DFT-PBEsol predicts that Mg4AlSn (space group P4/mmm) (remark: without LO-TO splitting) has a highest Γ-point phonon frequency of 272 cm^-1.

HSE06+D3(BJ) gives ZnAl2SnO6 (space group P-3m1) (with the lattice vectors of CdAl2SnO6) a calculated VBM–CBM gap of 0.50 eV.

PET-OMat-S (machine-learned potential) gives MgSn2 (space group C2/m) (remark: doubtful: it relaxed to a cell whose proportions differ from the given one's by over 8%) a ΔH_f of -0.03 eV/atom.

rSCAN predicts that CdZnGeSe4 (space group I-4) (remark: doubtful) has an orientationally averaged effective hole mass (harmonic average) of 0.344 m_e.